DFT results

1. monoclinic HfO2 (space group P21/c), Ni on Hf's site, charge 0, spin 1, about C1 symmetry, nucleus: Hf with 7 O at 2.04 to 2.25 Å, 3.82 Å from the atom with the most spin: PBEsol on HSE06 geometries (remark: hardly checked against measurements for such a metal; the ground state is unsure; not a gapped ground state in this method; the isotropic part lacks core polarization) isotropic component of the ¹⁷⁷Hf hyperfine tensor -6.18 MHz, ¹⁷⁷Hf anisotropic hyperfine parameter b (A∥ = a + 2b) -0.11 MHz